DFT results

formula & system & functional & remark & vacuum-referenced VBM of the slab's upper half [eV] & CBM of the slab's upper half vs. vacuum [eV] \\
\hline
AlN(10-10), with one NH2 on each top Al and one H on each top N, after replacing 6.5 NH2 per nm² by Br & 0.93 nm² cell & HSE06//r²SCAN+rVV10 & - & -6.67 & -2.76 \\
HCl/GeO2(110) (rutile, 8.4 molecules nm⁻² adsorbed on the clean surface) & in-plane supercell area: 1.07 nm2 & HSE06//r²SCAN+rVV10 & sensitive to the slab's thickness & -7.75 & -5.13 \\
Si(111) surface, reconstructed (2×2) with adatoms and rest atoms and initially bare, after adsorbing 5.9 HCl per square nanometre & in-plane supercell area: 1.53 nm2 & HSE06//r²SCAN+rVV10 & a rebuilt layer, which a real surface needn't reach; r2SCAN+rVV10 missed its lab check on level shifts & -5.79 & -4.08 \\
4H-SiC(0001):H (1 ML H on the top Si layer) after substitution of 6.1 H nm⁻² by Cl & in-plane supercell area: 0.98 nm2 & HSE06//r²SCAN+rVV10 & on the hexagonally stacked one of this polytype's two terraces; r2SCAN+rVV10 missed its lab check on level shifts & -7.46 & -3.83 \\
initially bare α-MoO3(010), after replacing 0.8 O per nm² by S & in-plane supercell area: 1.29 nm2 & HSE06//r²SCAN+rVV10 & the slab may be too thin & -8.80 & -6.11 \\